Calculated properties

* TaCr (space group Pm-3m): HSE (remark: doubtful: it includes the strain energy of another functional's geometry) formation energy 0.47 eV per atom
* CsZnInBr2Cl4 (space group C2): GGA-PBEsol (remark: without LO-TO splitting) maximum zone-center phonon frequency (no LO-TO splitting) 266 cm⁻¹
* RhGaS (space group Pmn2_1), +2% uniaxial strain along [010], other dimensions held: AM05 E(ε) − E(0) 4.661 meV/atom, applied uniaxial stress (σ > 0 for tension) 4.534 GPa
* MnPtNi2 (space group C2/m): r²SCAN magnetic moment 1.36 μB/atom
* MoAs2 (space group C2/m), +3% uniaxial strain along [001]: r2SCAN+D3(BJ) near-Fermi-level density of states (DOS, window half-width ≈ 0.2 eV) 0.254 states/eV per atom, E(ε) − E(0) 10.56 meV/atom, applied uniaxial stress (σ > 0 for tension) 6.958 GPa
* WTa2S5Te (space group P3m1): rVV10 volume 20.5 Å^3/atom
* Cu4ZrS4 (space group I-42m), -0.8% biaxial strain in the (110) plane: GGA-PBEsol E(ε) − E(0) 1.145 meV/atom, average in-plane stress (tensile positive) -1.307 GPa
* Sn2GeSi5 (space group P3m1): GFN1-xTB (tight binding) lowest zone-center optical phonon frequency (negative if imaginary) 28.68 cm⁻¹